Calculated properties

## MoIr<sub>5</sub> in Cmmm, on the lattice of CrIr5
r²SCAN results
lowest zone-center optical phonon frequency (negative if imaginary): 113.5 cm⁻¹

## MoPd<sub>4</sub> in I4/m, +3% biaxial strain in the (001) plane, other dimensions held
r²SCAN results
lowest zone-center optical phonon frequency (negative if imaginary): 121.3 cm⁻¹

## Cu<sub>2</sub>In<sub>4</sub>SbPSe<sub>4</sub> in C222, on the lattice of Cu2In4SbPTe4
PET-OMat-S (machine-learned potential) results
lowest zone-center optical phonon frequency (negative if imaginary): 29.88 cm⁻¹

## ZrIr<sub>2</sub>Li in P4/mmm
MACE-MPA-0 (machine-learned potential) results
lowest zone-center optical phonon frequency (negative if imaginary): 85.20 cm⁻¹

## CrB-type tantalum monoboride, +4.5% shear strain between [100] and [010]
HSE results
lowest zone-center optical phonon frequency (negative if imaginary): 165.0 cm⁻¹

## Zn<sub>2</sub>N in Pnnm, on the lattice of Co2N
GGA-PBEsol results
lowest zone-center optical phonon frequency (negative if imaginary): -118.3 cm⁻¹

## TaNiAs in P-62m
GGA-PBEsol results
lowest zone-center optical phonon frequency (negative if imaginary): 84.69 cm⁻¹
phonon resistivity ρ<sub>ph</sub> perpendicular to c at room temperature: 68.51 μΩ·cm
phonon-limited resistivity along the c axis at room temperature: 39.02 μΩ·cm
electron-phonon coupling strength λ: 0.521
electron mean free path at room temperature: 3.492 nm

## CaAlSb in I4/mmm
PET-OMAD-S (machine-learned potential) results
lowest zone-center optical phonon frequency (negative if imaginary): 64.82 cm⁻¹

## α-oxygen (O)
rev-vdW-DF2 results
lowest zone-center optical phonon frequency (negative if imaginary): 20.08 cm⁻¹

## ScCu<sub>4</sub>Al in F-43m
r²SCAN results
lowest zone-center optical phonon frequency (negative if imaginary): 95.52 cm⁻¹

## InGa<sub>3</sub>As<sub>4</sub> in Pmm2, +0.5% biaxial strain in the (010) plane
GGA-PBEsol results
lowest zone-center optical phonon frequency (negative if imaginary): 53.88 cm⁻¹

## LaRhGa<sub>3</sub> in I4mm
PET-OMAD-S (machine-learned potential) results
lowest zone-center optical phonon frequency (negative if imaginary): 67.41 cm⁻¹

## VPd<sub>3</sub> in Pm-3m, +1.5% uniaxial strain along [111]
HSE results
remark: not the ground state; doubtful
lowest zone-center optical phonon frequency (negative if imaginary): 98.12 cm⁻¹

## CdPbF6 in R-3, +3% biaxial strain in the (0001) plane
r²SCAN results
lowest zone-center optical phonon frequency (negative if imaginary): 98.06 cm⁻¹

## TaNb<sub>2</sub>Mo<sub>2</sub>Rh in I4mm, at 4 GPa
PET-OMAD-S (machine-learned potential) results
lowest zone-center optical phonon frequency (negative if imaginary): 74.95 cm⁻¹

## CdZn<sub>3</sub>S<sub>2</sub>Se<sub>2</sub> in Pm
r²SCAN results
lowest zone-center optical phonon frequency (negative if imaginary): 48.66 cm⁻¹